Computed values

Hf2Ti7 in Amm2, #38, +3% [100] uniaxial strain by AM05 => density of electronic states g(E) within roughly 0.2 eV on either side of the Fermi level 0.976 states/eV per atom, total energy per atom referenced to zero strain 10.46 meV/atom, tension-positive uniaxial stress 6.343 GPa
CoGe2Ni3Si2 in Pm, #6 by WC => density of electronic states g(E) within roughly 0.2 eV on either side of the Fermi level 0.310 states/eV per atom
CsCl-type AlRu by GGA-PBEsol => density of electronic states g(E) within roughly 0.2 eV on either side of the Fermi level 0.779 states/eV per atom, average electron speed at the Fermi level 5.659 10⁵ m/s
Ni in Fm-3m, #225 by GGA-PBEsol => density of electronic states g(E) within roughly 0.2 eV on either side of the Fermi level 1.631 states/eV per atom, average electron speed at the Fermi level 2.919 10⁵ m/s, spin polarization near the Fermi level -79.28 %, G_VRH 110.8 GPa, Hill-averaged Young's modulus 286.0 GPa, C11 318.8 GPa [lab value: shear modulus = 75.8 GPa (fcc), Young's modulus = 200 GPa (fcc, 298 K), C11 = 246.5 GPa (single crystal, 293 K, adiabatic)]
CuNi2PdSn4 in P2/m, #10 by GGA-PBEsol => density of electronic states g(E) within roughly 0.2 eV on either side of the Fermi level 0.458 states/eV per atom
Ag3Si2Y in P6/mmm, #191 by GGA-PBE => density of electronic states g(E) within roughly 0.2 eV on either side of the Fermi level 0.404 states/eV per atom
Cr2HfN4Ti in P2/m, #10, lattice parameters set to HfTiV2N4 values by optB88-vdW => density of electronic states g(E) within roughly 0.2 eV on either side of the Fermi level 0.273 states/eV per atom, spin polarization near the Fermi level -57.78 %, largest atomic spin magnetic moment 2.388 μ_B
CoTe2 in P-3m1 by GGA-PBE => density of electronic states g(E) within roughly 0.2 eV on either side of the Fermi level 0.539 states/eV per atom, average electron speed at the Fermi level 5.358 10⁵ m/s
CrMoNb in P3m1, #156 by GGA-PBEsol => density of electronic states g(E) within roughly 0.2 eV on either side of the Fermi level 0.594 states/eV per atom, average electron speed at the Fermi level 6.368 10⁵ m/s
WC-type MoN in P-6m2, -2% uniaxial strain along [1-100] by GGA-PBEsol => density of electronic states g(E) within roughly 0.2 eV on either side of the Fermi level 0.528 states/eV per atom, average electron speed at the Fermi level 6.491 10⁵ m/s, total energy per atom referenced to zero strain 7.217 meV/atom, tension-positive uniaxial stress -11.66 GPa
Al2CGeZn in P3m1, #156 by GGA-PBE => density of electronic states g(E) within roughly 0.2 eV on either side of the Fermi level 0.428 states/eV per atom
Ni2Rh in P-3m1, #164 by GGA-PBE => density of electronic states g(E) within roughly 0.2 eV on either side of the Fermi level 1.458 states/eV per atom, average electron speed at the Fermi level 2.942 10⁵ m/s, spin polarization near the Fermi level -56.22 %, largest atomic spin magnetic moment 0.837 μ_B
Ge2Si in I4/mmm, #139 by GGA-PBEsol => density of electronic states g(E) within roughly 0.2 eV on either side of the Fermi level 0.457 states/eV per atom, average electron speed at the Fermi level 12.24 10⁵ m/s
N2WZr in P4/mmm, #123, external pressure of 1.5 GPa by GGA-PBE => density of electronic states g(E) within roughly 0.2 eV on either side of the Fermi level 0.529 states/eV per atom, average electron speed at the Fermi level 5.983 10⁵ m/s
WReSe2Te2 in P3m1 by r2SCAN+D3(BJ) => density of electronic states g(E) within roughly 0.2 eV on either side of the Fermi level 0.614 states/eV per atom
Al8RbY in C2/m, #12, +1.5% equibiaxial strain in (010) by DFT-LDA => density of electronic states g(E) within roughly 0.2 eV on either side of the Fermi level 0.290 states/eV per atom, total energy per atom referenced to zero strain 3.445 meV/atom, direction-averaged in-plane stress σ_ip (positive for tension) 1.708 GPa